DFT results

an O-vacancy center near the interface of a nitrided SiO2 gate dielectric on polar-oriented 4H-SiC (in amorphous SiO2, 2.0 Å from interface 1 (nitrided SiO2 on Si-face 4H-SiC(0001)), site bonded to 2 Si) was studied in HSE06 (remark: one site in one model; the carrier is trapped on other atoms nearby; its rebonding leaves an atom further out short of a bond; this method missed its lab check; includes rebonding), where its vertical level above valence band of 4H-SiC (charge +1 to 0) equals 3.00 eV, its relaxation energy after the vertical transition (charge +1 to 0) equals 0.76 eV and its mass-weighted displacement ΔQ between the charge states (+1/0) equals 15.5 amu^½ Å.